{"compound": "pristine β-Si3N4(0001)", "system": "C atom (bonded to H and 2 C, and to Si of the surface; C-C 1.48 Å, C-surface Si 1.93 Å) of adsorbed MgCp2 (with a ligand detached from its metal), coverage 0.67 per nm²", "method": "r2SCAN on r2SCAN+rVV10 geometries", "remark": "the surface is metastable, as it has a lower form; partly dissociated, with a bond stretched by over 18%; at best metastable, as a reacted form is lower", "initial-state Bader charge of C (no core hole) [e]": -0.59, "Bader charge on core-ionised C, counting the hole's positive charge [e]": -1.41, "adsorbate Bader electron gain in the core-hole state (overstates charge transfer)": 0.23}